DFT results

- solid Cu4(hmds)2(C7H16N3)2 (C7H16N3 has SMILES CCN(CC)C(=[N-])N(C)C), molecular crystal, space group Pc, 2 formula units per primitive cell: rev-vdW-DF2 (remark: this method missed its lab check on differences between like compounds; this functional's sublimation energies depend on the pseudopotentials) energy of sublimation in the static-lattice approximation 191.0 kJ/mol, enthalpy of sublimation at 298 K, estimated as the static sublimation energy minus 2RT 186.1 kJ/mol, E(unrelaxed isolated molecule) − E(crystal per molecule) 208.7 kJ/mol, conformational energy change from the in-crystal to the relaxed gas-phase geometry -17.7 kJ/mol
- Li₂CdGe (Fm3̄m, No. 225), at the r2SCAN equilibrium geometry: r²SCAN + Boltzmann transport with a constant relaxation time (remark: this method missed its lab check on Hall coefficients for a constant mean free path; the lattice has imaginary phonons at 295 K in one or more functionals; the mean Hall coefficient's sign depends on the scattering that is assumed) ordinary Hall effect (OHE) coefficient at 295 K (weak field, negative for electrons) -1.43 ×10⁻¹⁰ m³/C
- an adatom of Al on free-standing monolayer PdSe2 (pentagonal): rev-vdW-DF2 ground-state charge for electron chemical potential at midgap 0.00 e
- InGaZnO₄ (P2/m, No. 10), nearest-neighbor V_Ga–Si_Ga pair, Ga and Zn ordered in rows, charge -2, atom: O with 1 Si at 1.60 Å and 2 Zn at 1.95 to 2.15 Å, 1.6 Å from the defect: HSE06 ΔSCF on r²SCAN geometries (remark: such values missed their lab check) ΔEB(O 1s) relative to the same site in the perfect lattice -0.77 eV, O 1s core-level shift with respect to the site-averaged pristine bulk value -0.49 eV
- wurtzite GaN doped with 33.3% In on the cation sites, (0001) layer biaxially strained by -3%, one Ga₃₂In₁₆N₄₈ quasirandom cell, no configurational averaging: PBEsol (remark: not checked against measurements) ε⊥(0) relative to c at fixed strain 10.80, κ33 (static, fixed strain) 12.26
- wurtzite Al₀.₆₇Sc₀.₃₃N doped with 4.17% Y on the cation sites, fully relaxed, single Al₃₀Sc₁₆Y₂N₄₈ SQS: LDA (remark: the same calculation in r2SCAN+rVV10 missed its lab check) ε∞ perpendicular to c 5.51, out-of-plane optical dielectric constant (parallel to c) 5.79
- anatase TiO2, (112) film at -1% biaxial strain, space group C2/c: LDA (remark: not checked against measurements) total-energy difference (strained minus stress-free cell) 4.5 meV per formula unit, average in-plane stress σ_avg (> 0 for tension) -2.3 GPa
- Langmuir–Hinshelwood step H* + TiF₄* → TiF₃* + HF* over silicon-terminated C49-TiSi₂(021) (a < c < b cell): r²SCAN+rVV10//rev-vdW-DF2 (remark: this method puts whole depositions too far uphill; the surface itself rearranges) energy change of the surface reaction, each species adsorbed on its own 0.51 eV
- interstitial N in a stack of monoclinic ZrO2(010) between TiN(001) electrodes with 5.5 more O per nm², 0.7 Å from the electrode's outer plane at interface 1, 9.2×10¹³ per cm²: r2SCAN (remark: one site in one model; includes a wider rearrangement of the stack; not checked against measurements) E_form (EF = electrode Fermi level, μ referenced to molecular N₂) 1.22 eV
- the reaction SiCl3I* → SiCl2I* + Cl* on Si-terminated TaSi2(10-12): rev-vdW-DF2 (remark: this method missed its lab check) Ea from the adsorbed reactant 0.41 eV, transition-state level on the energy profile, with the gas-phase reactant as zero -0.08 eV
- gas-phase abstraction Rh(EtCp)(chd) + H → Rh(cyclo[C(CHCH3)CHCHCHCH])(chd) + H2, chd: 1,3-cyclohexadiene: PW6B95-D3(BJ)//ωB97X-D3(BJ) (remark: the same calculation in ωB97M-V missed its lab check on transition metals' reaction enthalpies) reaction enthalpy ΔHr (298 K) -69.1 kJ/mol
- m-HfO₂, point defect V_Hf, charge -3, spin 1/2, about C1 symmetry, nucleus: Hf with 7 O at 1.95 to 2.28 Å, 4.65 Å from the atom with the most spin: DD-PBE0 on HSE06 geometries (remark: this charge is never the stable one) Voronoi atomic spin population ρ 0.000 electrons
- single gas-phase pair of neutral V and Ga atoms, pair energy minus the sum of the isolated-atom energies, lowest state found: scalar-relativistic LDA (remark: not checked against measurements) E_int at R = 1.2 Å 36.10 eV, E_int at R = 1.3 Å 22.88 eV, E_int at R = 1.4 Å 14.51 eV, E_int at R = 1.5 Å 8.835 eV, E_int at R = 1.6 Å 5.174 eV, E_int at R = 1.8 Å 0.804 eV
- non-crystalline In–Ga–Zn oxide with [In]:[Ga]:[Zn] = 1:2:1, O atom (neighbours Ga at 1.83 Å (which has 4 O), Ga at 1.90 Å (4 O), Zn at 2.08 Å (4 O); 2.48 Å from the defect) at an O vacancy (charge +2; the missing O was bonded to 1 In, 2 Ga and 1 Zn; nearest metals Ga at 2.4 Å, Zn at 2.5 Å, In at 2.5 Å, Ga at 2.8 Å and Ga at 3.6 Å): r²SCAN with a full core hole (remark: such values missed their lab check; a learned potential made the glass) shift in the O K-edge absorption threshold with respect to the same atom without the defect -0.19 eV, centre-of-gravity shift of the O K-edge absorption spectrum with respect to the same atom in the defect-free cell -0.19 eV
- O vacancy with 2 La in place of Hf and Zr beside it near the interface of orthorhombic Hf0.5Zr0.5O2(100) on amorphous SiO2, 0.3 Å from interface 1, on the orthorhombic Hf₀.₅Zr₀.₅O₂ side: HSE06 (remark: one site in one model) total spin magnetisation in charge state -2 0.00 μ_B
- antipolar Pbca phase of Hf₀.₅Zr₀.₅O₂ with Mg substituted on 3.12% of the cation sites and 1.56% of the O sites vacant for charge compensation, fully relaxed, single Zr₁₆Hf₁₅MgO₆₃ SQS: r²SCAN+rVV10 cell volume normalised by the number of cation sites 33.28 Å^3
- dissociative electron capture by gaseous HfFCl to give HfF⁻ and atomic chlorine: CCSD(T)//ωB97X-D3(BJ) (remark: not checked against measurements; spin-contaminated) 0 K thermochemical threshold energy 4.86 eV
- reaction [Zr(OH)₄(H₂O)₂] + Cl⁻ + H⁺ ⇌ [ZrCl(OH)₃(H₂O)₂] + H₂O in aqueous solution: r²SCAN-D4/SMD//B3LYP-D4 with 12 explicit outer waters (remark: not checked against measurements, and ωB97M-V/SMD's mean absolute error on binding constants is 1.8 log units) log10 equilibrium constant (25 °C) -0.1
- gaseous ZnI⁺, singlet, cation of: zinc monoiodide: ωB97X-D3(BJ) d(Zn–I) 2.361 Å
- gaseous GaMe(OiPr), name: isopropoxo(methyl)gallium: ωB97M-V//ωB97X-D3(BJ) Ga 4s contribution to the orbital from which the electron is removed in vertical ionisation 30 %, Ga 4p contribution to the orbital from which the electron is removed in vertical ionisation 27 %, C 2p contribution to the orbital from which the electron is removed in vertical ionisation 17 %, O 2p contribution to the orbital from which the electron is removed in vertical ionisation 13 %, proportion of the orbital losing an electron on vertical ionization that is not described by the free atoms' occupied shells 7 %, RMS radius of the vertically ionized orbital 1.9 Å
- reaction MoOF4(g) + 5/2 SiH(CH3)3(g) → Mo(s) + 2 SiF(CH3)3(g) + 1/2 SiF4(g) + CO(g) + 5/2 H2(g) + 1/2 CH4(g): optB88-vdW//rev-vdW-DF2 (remark: this method missed its lab check, putting depositions too far uphill) reaction energy (electronic) -1.63 eV, Gibbs free energy of reaction at 200 °C and 1 bar partial pressure of each gas -3.62 eV, Gibbs free energy of reaction at 300 °C and 1 bar partial pressure of each gas -3.97 eV, Gibbs free energy of reaction at 400 °C and 1 bar partial pressure of each gas -4.33 eV
- AlAs, point defect N_As, Δμi = 0 for all elements, relative to the elemental phases: HSE06 (remark: not checked against measurements) formation energy with the Fermi level at midgap 0.47 eV, energetically most favorable charge state, Fermi level halfway between VBM and CBM 0.00 e, energy of formation for net charge 0 with the electron chemical potential at the VBM 0.47 eV
- SiClI₂* → SiI₂* + Cl* on the Si-terminated tetragonal WSi₂(112) surface: r²SCAN+rVV10//rev-vdW-DF2 (remark: the same calculation in rev-vdW-DF2 missed its lab check; no saddle was found on the path) E_max(proposed path) − E(adsorbed reactant) 0.20 eV
- CH₂CH/W(110) adsorption system: optB88-vdW//rev-vdW-DF2 (remark: the same calculation in rev-vdW-DF2 missed its lab check) ΔE_form (ref. CH₄(g) and H₂(g)) 0.69 eV